Calculated properties

Q: What does DFT-PBEsol give for substitutional strontium on the rubidium site (Sr_Rb) (site 1 of 3) in ordered Rb1.5K0.5AuSb (#6) (1/12 substitution) (remark: doubtful)?
A: The ΔE_sub is 0.12 eV.

Q: What does DFT-HSE06 give for substitutional arsenic on the oxygen site (As_O) (2-fold site) in ordered Rb1.5Na0.5WO4 (#164) (1/16 substitution) (remark: doubtful: it includes the strain energy of another functional's geometry)?
A: The ΔE_sub is 5.29 eV.

Q: What does DFT-PBEsol give for substitutional zinc on the copper site (Zn_Cu) in K5CuSb2 (#166) (1/4 substitution) (remark: doubtful)?
A: The ΔE_sub is 0.35 eV.

Q: What does DFT-r2SCAN give for substitutional indium on the aluminum site (In_Al) in Hf3Rh2Al3 (#189) (1/9 substitution)?
A: The ΔE_sub is 0.17 eV.

Task: estimate the DFT (LDA) result for substitutional tellurium on the antimony site (Te_Sb) (site 1 of 2) in Ga7As5Sb2 (#8) (1/6 substitution) (remark: doubtful: it includes the strain energy of another functional's geometry).
Answer: ΔE_sub 0.18 eV

Task: estimate the MS0 result for substitutional lead on the silicon site (Pb_Si) in RbAu3Si (#146) (1/7 substitution) (remark: doubtful: it includes the strain energy of another functional's geometry).
Answer: ΔE_sub 0.28 eV

Task: estimate the DFT-HSE06 result for substitutional scandium on the yttrium site (Sc_Y) (next to 6 S) in Y3SeS2 (#164) (1/12 substitution).
Answer: ΔE_sub 0.56 eV

Task: estimate the DFT-r2SCAN result for substitutional zirconium on the titanium site (Zr_Ti) in TiGaAl (#141) (1/8 substitution).
Answer: ΔE_sub -0.13 eV

Task: estimate the r2SCAN+rVV10 result for substitutional chromium on the zirconium site (Cr_Zr) in ZrNi2Si2 (#139) (1/5 substitution) (remark: doubtful: it includes the strain energy of another functional's geometry).
Answer: ΔE_sub 3.15 eV

Q: What does PET-OMat-S+D3(BJ) (machine-learned potential) give for Bi substituting for Sc in SrSc2O4 (Cmcm) (1 in 12)?
A: The ΔE_sub is 6.41 eV.

Task: estimate the DFT-HSE06 result for substitutional manganese on the titanium site (Mn_Ti) (site 2 of 2) in Ti8GaC4 (#12) (1/16 substitution) (remark: doubtful: it includes the strain energy of another functional's geometry).
Answer: ΔE_sub 3.71 eV

Q: What does MACE-MPA-0 (machine-learned potential) give for substitutional mercury on the indium site (Hg_In) in Ag5InSn (#15) (1/4 substitution)?
A: The ΔE_sub is 0.26 eV.